According to LAK on r²SCAN geometries, an In atom (neighbours O at 2.08, 2.11, 2.13, 2.25, 2.31 and 2.35 Å; nearest metal Ga at 3.00 Å; 6.2 Å from the defect) at an O vacancy holding one H (charge 0; as H on metal; the missing O was bonded to 1 In, 2 Ga and 1 Zn; nearest metals Ga at 1.8 Å, Ga at 2.2 Å, In at 2.4 Å, Zn at 2.9 Å and Ga at 3.6 Å) in amorphous In-Ga-Zn oxide (In:Ga:Zn = 2:3:1) (remark: a learned potential made the glass; it may ionize in a larger cell; this form is never the stable one in HSE06) has a net s spin on the atom (in its PAW sphere) of 0.003 electrons, a net p spin on the atom (in its PAW sphere) of 0.000 electrons and a net d spin on the atom (in its PAW sphere) of 0.000 electrons.

At the LAK on r²SCAN geometries level, an In atom (neighbours O at 2.05, 2.06, 2.13, 2.17 and 2.20 Å; nearest metal In at 3.38 Å; 5.12 Å from the defect) at an O vacancy with one H 2.7 Å away (charge 0; as H on metal; the missing O was bonded to 1 In, 1 Ga and 2 Zn; the metals nearest to the vacant site are Ga at 1.7 Å, In at 2.0 Å, Zn at 2.8 Å, Zn at 3.0 Å and Zn at 3.0 Å) in amorphous In-Ga-Zn oxide (In:Ga:Zn = 3:1:2) (remark: a learned potential made the glass; it may ionize in a larger cell; this form is never the stable one in HSE06) shows a net s spin on the atom (in its PAW sphere) of 0.003 electrons, a net p spin on the atom (in its PAW sphere) of 0.003 electrons and a net d spin on the atom (in its PAW sphere) of 0.001 electrons.

At the LAK on r²SCAN geometries level, a Ga atom (neighbours O at 1.84, 1.86 and 1.96 Å; nearest metal Zn at 2.74 Å; 1.85 Å from the defect) with the most spin in its sphere at an O vacancy holding one H (charge 0; as H on metal; the missing O was bonded to 2 Ga and 1 Zn; nearest metals Zn at 1.6 Å, Ga at 1.9 Å, Ga at 2.7 Å, Zn at 2.8 Å and Zn at 3.6 Å) in low-density a-InGaZnO₄ model with ρ = 5.24 g·cm⁻³ (remark: a learned potential made the glass; this form is never the stable one in HSE06) shows a net s spin on the atom (in its PAW sphere) of 0.138 electrons, a net p spin on the atom (in its PAW sphere) of 0.123 electrons and a net d spin on the atom (in its PAW sphere) of 0.002 electrons.

At the LAK on r²SCAN geometries level, an H atom (neighbours In at 1.78 Å (which has 3 O), In at 2.12 Å (5 O); nearest O at 2.61 and 2.70 Å) at an O vacancy with one H 2.3 Å away (charge 0; as H on metal; the missing O was bonded to 4 In; the metals nearest to the vacant site are In at 1.9 Å, In at 2.3 Å, In at 2.6 Å, In at 2.8 Å and In at 3.5 Å) in amorphous In-Ga-Zn oxide (In:Ga:Zn = 2:1:1) (remark: a learned potential made the glass; this form is never the stable one in HSE06) shows a net s spin on the atom (in its PAW sphere) of 0.010 electrons.

At the HSE06 on r²SCAN geometries level, an H atom (neighbours Zn at 1.86 Å (which has 3 O), In at 2.02 Å (5 O), In at 2.02 Å (2 O); nearest O at 2.70 and 2.71 Å) at an O vacancy holding one H (charge 0; as H on metal; the missing O was bonded to 2 In and 2 Zn; nearest metals In at 1.6 Å, In at 2.1 Å, Zn at 2.3 Å, Zn at 3.1 Å and Zn at 3.5 Å) in amorphous In-Ga-Zn oxide (In:Ga:Zn = 5:1:6) (remark: a learned potential made the glass; it may ionize in a larger cell; this form is never the stable one in HSE06) shows a net s spin on the atom (in its PAW sphere) of 0.032 electrons.

At the r²SCAN level, an H atom (neighbours Ga at 1.58 Å (which has 3 O), Ga at 2.13 Å (3 O); nearest O at 2.58 and 2.76 Å) at an O vacancy holding one H (charge 0; as H on metal; the missing O was bonded to 1 In and 2 Ga; nearest metals Ga at 1.8 Å, Ga at 1.9 Å, In at 2.5 Å, In at 3.3 Å and Ga at 3.4 Å) in a-In-Ga-O (cation ratio In:Ga = 1:2) (remark: a learned potential made the glass; this form is never the stable one in HSE06) shows a net s spin on the atom (in its PAW sphere) of 0.015 electrons.

According to HSE06 on r²SCAN geometries, an In atom (neighbours O at 2.07, 2.14, 2.14, 2.17, 2.23 and 2.57 Å; nearest metal Ga at 2.94 Å; 5.16 Å from the defect) at an O vacancy holding one H (charge 0; as H on metal; the missing O was bonded to 1 In, 1 Ga and 1 Zn; nearest metals Ga at 1.8 Å, Zn at 2.2 Å, In at 2.5 Å, Zn at 3.2 Å and Ga at 3.2 Å) in a-In–Ga–Zn–O with cation ratio In:Ga:Zn = 1:2:1 (remark: a learned potential made the glass; this form is never the stable one in HSE06) has a net s spin on the atom (in its PAW sphere) of 0.002 electrons, a net p spin on the atom (in its PAW sphere) of 0.001 electrons and a net d spin on the atom (in its PAW sphere) of 0.000 electrons.

At the r²SCAN level, a Ga atom (neighbours O at 1.85, 1.88, 1.89, 1.97 and 2.04 Å; nearest metal Zn at 2.85 Å; 3.62 Å from the defect) at an O vacancy (charge +1; the missing O was bonded to 2 Ga and 1 Zn; nearest metals Ga at 1.6 Å, Zn at 1.8 Å, Ga at 3.1 Å, Zn at 3.3 Å and Ga at 3.5 Å) in amorphous Ga-Zn oxide (Ga:Zn = 2:1) (remark: a learned potential made the glass; this form is never the stable one in HSE06) shows a net s spin on the atom (in its PAW sphere) of 0.002 electrons, a net p spin on the atom (in its PAW sphere) of 0.001 electrons and a net d spin on the atom (in its PAW sphere) of 0.001 electrons.

At the HSE06 on r²SCAN geometries level, an H atom (neighbours Ga at 1.66 Å (which has 4 O), In at 2.17 Å (4 O); nearest O at 2.38 and 2.51 Å) at an O vacancy with one H 2.2 Å away (charge 0; as H on metal; the missing O was bonded to 2 Ga and 1 Zn; the metals nearest to the vacant site are Ga at 1.9 Å, Zn at 2.5 Å, Ga at 2.7 Å, Zn at 3.1 Å and Zn at 3.2 Å) in a-In–Ga–Zn–O with cation ratio In:Ga:Zn = 1:1:2 (remark: a learned potential made the glass; this form is never the stable one in HSE06) shows a net s spin on the atom (in its PAW sphere) of 0.003 electrons.

According to r²SCAN, an H atom (neighbours Zn at 1.62 Å (which has 3 O), Zn at 1.68 Å (3 O); nearest O at 2.51 and 2.55 Å) at an O vacancy holding one H (charge 0; as H on metal; the missing O was bonded to 1 Ga and 2 Zn; nearest metals Zn at 1.6 Å, Zn at 2.0 Å, Ga at 2.3 Å, In at 3.1 Å and Ga at 3.4 Å) in a-In–Ga–Zn–O with cation ratio In:Ga:Zn = 5:1:3 (remark: a learned potential made the glass; it may ionize in a larger cell; this form is never the stable one in HSE06) has a net s spin on the atom (in its PAW sphere) of 0.003 electrons.

At the r²SCAN level, a Ga atom (neighbours O at 1.82, 1.90, 1.95 and 1.99 Å; nearest metal Ga at 2.90 Å; 2.13 Å from the defect) at an O vacancy holding one H (charge 0; as H on metal; the missing O was bonded to 3 Ga; nearest metals Ga at 1.8 Å, Ga at 2.1 Å, Ga at 2.1 Å, In at 3.2 Å and Ga at 3.4 Å) in a-In-Ga-O (cation ratio In:Ga = 1:5) (remark: a learned potential made the glass; it may ionize in a larger cell; this form is never the stable one in HSE06) shows a net s spin on the atom (in its PAW sphere) of 0.027 electrons, a net p spin on the atom (in its PAW sphere) of 0.024 electrons and a net d spin on the atom (in its PAW sphere) of 0.009 electrons.

According to r²SCAN, an In atom (neighbours O at 2.17, 2.19, 2.22, 2.22, 2.35 and 2.54 Å; H at 2.13 Å; nearest metal Zn at 3.09 Å; 2.12 Å from the defect) at an O vacancy with one H 2.3 Å away (charge 0; as H on metal; the missing O was bonded to 1 In and 3 Zn; the metals nearest to the vacant site are Zn at 1.7 Å, Zn at 1.8 Å, Zn at 1.8 Å, In at 2.3 Å and Ga at 3.6 Å) in a-In–Ga–Zn–O with cation ratio In:Ga:Zn = 1:1:4 (remark: a learned potential made the glass; it may ionize in a larger cell; this form is never the stable one in HSE06) has a net s spin on the atom (in its PAW sphere) of 0.004 electrons, a net p spin on the atom (in its PAW sphere) of 0.007 electrons and a net d spin on the atom (in its PAW sphere) of 0.004 electrons.